First-principles data

Sn2PtS6 [C2/m], -1.5% biaxial strain in the (001) plane
functional: HSE06+D3
volume: 21.6 Å³/atom

ScInCr2O8 [P-3m1]
functional: GGA-PBEsol
volume: 15.8 Å³/atom